{"compound": "α-cristobalite SiO₂(101) surface with 4.9 single silanol groups per nm²", "system": "band of the O-H stretch of hydrogen-bonded OH bonded to Si (the higher in wavenumber of 2 such; one mode per cell) at the reacting site before the step O-Ru(C5H5)(CO)2* + H2O → O-Ru(OH)(CO)2* + CpH (earlier: RuCpEt(CO)2 binds at O-H and loses Et as C2H6), 1.6 nm² cell", "method": "rev-vdW-DF2", "mean length of the stretching bonds [Å]": 0.985}